Calculated properties

| compound | method | interface energy [J/m2] |
|---|---|---|
| TiSi2 in contact with BeTe(001) | r2SCAN | 1.28 |
| Zr in contact with Cd2SeTe(110) | r2SCAN | -0.510 |
| NbSi2 in contact with SiGe(110) | r2SCAN | 1.43 |
| Zn on InAlAs2(110) | r2SCAN | 0.655 |